First-principles data

tetragonal ScRuSn5 intermetallic (P4/mmm, tetragonal) was studied in r2SCAN, where its compression modulus equals 83 GPa.
C10H24P2O4 (C2/m) was studied in rVV10, where its average P-site bond length (3 nearest neighbors) equals 1.436 Å.
cubic cesium sodium manganese hydride (CsNaMnH6) (F-43m, cubic) was studied in TASK (remark: doubtful), where its harmonic average of the effective mass of holes over crystal directions equals 2.438 mₑ.
Within AM05, tetragonal barium aluminum niobium oxide (BaAl2NbO6) (I-42m, tetragonal) is found to have a theoretical energy band gap of 0.0 eV.
Within r2SCAN+SOC, hexagonal Co4AgNi intermetallic (P-6m2, hexagonal) is found to have a magnetic moment per atom of 1.3 μ_B/atom.
Within PET-OMat-S (machine-learned potential), rhombohedral InSiP (R3m, rhombohedral) is found to have a compression modulus of 65 GPa.
zinc-blende mercury selenide (F-43m, cubic) ([110], [001] shear strain component = +2.4%) was studied in AM05, where its ΔE vs. the undeformed cell equals 1.039 meV/atom and its σ_shear equals 0.480 GPa.
Within PBEsol, Y3Sc3Al2N8 (R3m) (+1.5% uniaxial strain along [1-100]) is found to have a ΔE vs. the undeformed cell of 2.235 meV/atom and a uniaxial stress (tension positive) of 4.039 GPa.
Within MACE-MPA-0 (machine-learned potential), BaVCoP2 (I-4m2) is found to have a compression modulus of 77 GPa.
CePtPO (P4/nmm) (at 16 GPa) was studied in optB88-vdW, where its average DOS within approximately ±0.2 eV of the Fermi level equals 0.921 states/eV per atom.
Within r2SCAN, tetragonal Ti4MnPd3 intermetallic (P4/mmm, tetragonal) is found to have a volume per atom of 15 Å³/atom.
Co2PtCu (P4mm) was studied in HISS, where its magnetic moment per atom equals 1.0 μ_B/atom.
Within r2SCAN, orthorhombic Ag2Al intermetallic (Cmmm, orthorhombic) (uniaxial strain ε = -1% along [010]) is found to have a longest Al bond length in the first coordination shell of 2.961 Å and an average lateral strain of 0.373 %.
Within WC, Mn2RuC6As6 (P-31m) (remark: not the ground state) is found to have a magnetic moment per atom of 0.0 μ_B/atom.
Within HSE06, hexagonal Y3Au2Ag3 intermetallic (P-62m, hexagonal) is found to have an average DOS within approximately ±0.2 eV of the Fermi level of 0.388 states/eV per atom.
tetragonal ordered LaAs0.8P0.2 (I4/mmm, tetragonal) was studied in PET-OMat-S (machine-learned potential), where its stiffness matrix element C44 equals 25.77 GPa, its Poisson's ratio from the Hill-averaged bulk and shear moduli equals 0.259, its longitudinal acoustic velocity (polycrystalline average) equals 4.416 km s⁻¹, its transverse elastic wave velocity in the polycrystal equals 2.518 km s⁻¹ and its ΘD (elastic) equals 270.2 K.
Within WC, cubic manganese iridium germanide (MnIr2Ge) (Fm-3m, cubic) is found to have a magnetic moment per atom of 1.2 μ_B/atom.
monoclinic ordered Zr0.5Ti0.5WC2 (C2/m, monoclinic) was studied in LAK (remark: doubtful: it includes the strain energy of another functional's geometry), where its formation energy from the elements equals -0.4 eV per atom.
Within EV93, rhombohedral Ga6AlP6As (R3m, rhombohedral) (at 1 GPa) is found to have a theoretical minimum direct band gap of 1.797 eV.
orthorhombic cobalt gallium germanide (CoGaGe) (Pnma, orthorhombic) (biaxially strained by -1.5% in the (001) plane) was studied in LDA, where its average DOS within approximately ±0.4 eV of the Fermi level equals 0.596 states/eV per atom.
orthorhombic NbW2Pt2Al4 intermetallic (C222, orthorhombic) was studied in HSE06, where its volume per atom equals 15 Å³/atom.
Within r2SCAN, W3GaC2 (P63/mmc) (at 4 GPa) is found to have an average DOS within approximately ±0.4 eV of the Fermi level of 0.581 states/eV per atom.
hexagonal scandium iron antimonide (ScFeSb) (P6_3mc, hexagonal) (spins antiparallel between neighbouring (0001) planes) was studied in r2SCAN, where its theoretical energy band gap equals 0.0 eV.
Within revTPSS, tetragonal rubidium potassium cadmium oxide (RbKCdO2) (I4mm, tetragonal) is found to have an average electron effective mass of 0.69 mₑ.